Computed values

compound; system; functional; remark; Ti 2p3/2 core-level shift with respect to the substrate line [eV]
clean rutile TiO2(110); "surface Ti atom (bonded to 5 O, and to O of the adsorbate; 1.3 Å below the adsorbate-free surface's top heavy atom) beside reacted MoO2Cl2 (split into ClMoO2 (on O and Ti) and Cl (on Ti)), adsorbed at a surface density of 0.87 × 10¹⁴ per cm²"; HSE06 ΔSCF on r2SCAN+rVV10 geometries; "its lab check passed, but had no case like this; other products may be lower; less sure for a transition metal in a compound"; 0.38